AlN (0001) face with adsorbed fluorine (F/top-layer Al atomic ratio = 0.75), C atom (bonded to 3 H and C) of intact adsorbed acetic acid, adsorbate coverage of 1.00 per nm² by r2SCAN ΔSCF on r2SCAN+rVV10 geometries (remark: its lab check passed, but had no case like this; the slab has an unscreened polarization field; the slab's own field lowers the top's lines by roughly 0.55 eV against the substrate's; a bond of the surface opens) -> C 1s core-level binding energy (CLBE, from the surface's pre-adsorption vacuum level, aligned to one measured peak) 292.14 eV
aqueous conversion of [La(C2H7O7P2)(H2O)7]²⁺ (capped square antiprismatic, singlet, ligand bound by 2 phosphoryl O, protonated at alcohol O and phosphoryl O ×3) to [La(C2H7O7P2)(H2O)6]²⁺ (dodecahedral, singlet, ligand bound by 2 phosphoryl O, protonated at alcohol O and phosphoryl O ×3), balanced by liquid water; ligand, in any protonation state: 1-hydroxyethane-1,1-diphosphonate by LC-ωPBE-D3(BJ)/SMD//B3LYP-D4 with no outer waters (remark: not checked against measurements) -> ΔG°(25 °C) 1.0 kJ/mol
amorphous In-Ga-Zn oxide (In:Ga:Zn = 1:1:4), Ga atom (bonded to 4 O; 3.04 Å from the defect) at an O vacancy holding one H (charge +1; as H on metal; the missing O was bonded to 2 In and 2 Zn; nearest metals In at 1.9 Å, Zn at 2.0 Å, Zn at 2.2 Å, In at 3.0 Å and Ga at 3.0 Å) by LAK on r2SCAN geometries (remark: such values missed their lab check; a learned potential made the glass) -> C_Q(⁷¹Ga) 16.3 MHz
Ta (No. 229), free-standing wire, 1.97 nm across and running along [111],, 48 atoms per unit cell, T = 300 K, transport along the wire axis by PBEsol on rescaled r2SCAN geometries (remark: not checked against measurements; the k-mesh may miscount a channel) -> ballistic-limit conductance (chemical potential shift Δμ = -0.2 eV) 31.1 G₀, ballistic-limit conductance (chemical potential shift Δμ = -0.1 eV) 29.3 G₀, ballistic-limit conductance (chemical potential shift Δμ = +0.1 eV) 29.2 G₀, ballistic-limit conductance (chemical potential shift Δμ = +0.2 eV) 30.3 G₀
HCHO* → CH<sub>2</sub>* + O* on Rh(111) already carrying 11.9 × 10¹⁴ F adatoms/cm², slab cell with a surface area of 1.01 nm² by rev-vdW-DF2 (remark: this method missed its lab check on clean surfaces' barriers; the barrier may be too high, as the path starts above the reactants' lowest state; the layer rearranges into a higher form than its reference, and a lower one may exist) -> activation energy from the adsorbed reactant 3.08 eV, E<sub>TS</sub> − E(separately adsorbed products) 2.04 eV, saddle-point energy with respect to the gaseous reactant 1.86 eV, E<sub>TS</sub>(covered) − E<sub>TS</sub>(clean), both relative to the gas phase 1.89 eV
Si at the Σ3 (112)[1-10] symmetric tilt grain boundary (coherent twin) in bcc W, substituting for W, 8.13 solute atoms per nm² by r2SCAN + Landauer transport (remark: this method missed its lab check on pure metals' clean boundaries; the solute changed the boundary's structure; may not be converged) -> solute-induced increase in specific grain boundary resistance 1.05 fΩ m², specific resistance 2.04 fΩ m², mean reflection coefficient for electrons 63.1 %, Landauer conductance per unit cross-sectional area 0.3090 ×10¹⁵ S/m²
otherwise bare β2(2×4)-reconstructed InAs(001) surface, reaction H* + H* → H2(g) (recombinative desorption) at a threefold atom at the trench's edge and the dimer atom that it bears (In-H and As-H), in-plane supercell area 2.96 nm² by transition-state theory on RPBE//r2SCAN+rVV10 (remark: r2SCAN+rVV10 missed its lab check on barriers) -> base-10 logarithm of the barrier-crossing rate constant in s⁻¹ at 400 °C 3.6, base-10 logarithm of the barrier-crossing rate constant in s⁻¹ at 550 °C 5.4, base-10 logarithm of the barrier-crossing rate constant in s⁻¹ at 700 °C 6.6
(110)-oriented silicon with hydrogen surface termination outside the reaction site, band of the Ge-Cl stretch of Cl bonded to Ge (one mode per cell) at the reacting site after the step SiHCl3(g) → SiHCl2* + Cl* (at two bonded surface atoms (bare Ge and bare Ge)), 1.3 nm² per periodic cell by PBEsol (remark: not checked against measurements; the product may have lower forms) -> infrared intensity I<sub>⊥</sub> (per cell, field perpendicular to the surface plane) 3.2 km/mol